First-principles data

When a B_P center in pyrite-type silicon diphosphide in Pa3̄ (1 in 16) is calculated with PBEsol, the length of lattice vector a is 5.658 angstrom, the avg. dopant–NN distance (4 neighbors) is 2.082 angstrom and the change in cell volume per atom is -1.825 %.
When a Ga_Pt center (site 2 of 4) in Ni₄Pt₄Ge₃Si₅ in Pm (12.5% Ga) is calculated with PBEsol, the length of lattice vector a is 5.317 angstrom, the length of lattice vector b is 3.572 angstrom, the lattice constant c is 11.80 angstrom, the avg. dopant–NN distance (10 neighbors) is 2.710 angstrom and the change in cell volume per atom is 0.945 %.